Q: What does PBEsol+SOC give for tetragonal Cu₂UGe₂(1 0 0) surface [I4/mmm, No. 139] (d_slab = 7.9 Å)?
A: The γ_surf is 1.81 J m⁻².